Simulation summary

SiF4 on the Si-terminated (021) facet of TiSi2 in the C49 structure (axis convention a < c < b) | rev-vdW-DF2 | max. F-Si bond length (adsorbate) 1.58 Å
SiF4 adsorbed on Si-terminated NbSi2(10-12) | rev-vdW-DF2 | max. F-Si bond length (adsorbate) 1.58 Å
SiCl2F2(ads) on IrSi(011) (b < a < c setting) with outermost Si layer | rev-vdW-DF2 | max. F-Si bond length (adsorbate) 1.59 Å | adsorbate Si–Cl bond length 2.02 Å
SiF4 on the (110) surface of molybdenum | rev-vdW-DF2 | max. F-Si bond length (adsorbate) 1.58 Å
SiF4 adsorbate on the Co/Si-terminated CoSi(100) facet | rev-vdW-DF2 | max. F-Si bond length (adsorbate) 1.58 Å
SiF4 on the (110) surface of tungsten | rev-vdW-DF2 | max. F-Si bond length (adsorbate) 1.58 Å
SiF4 adsorbate on the Ni/Si-terminated NiSi(111) facet | rev-vdW-DF2 | max. F-Si bond length (adsorbate) 1.58 Å
Si-terminated hexagonal MoSi2(10-11) with adsorbed SiHF3 | rev-vdW-DF2 | max. F-Si bond length (adsorbate) 1.59 Å | adsorbate Si–H bond length 1.47 Å
SiHF3 on the (111) surface of iridium | rev-vdW-DF2 | max. F-Si bond length (adsorbate) 1.59 Å | adsorbate Si–H bond length 1.47 Å
SiHF3 on Si-terminated tetragonal WSi2(112) | rev-vdW-DF2 | max. F-Si bond length (adsorbate) 1.59 Å | adsorbate Si–H bond length 1.47 Å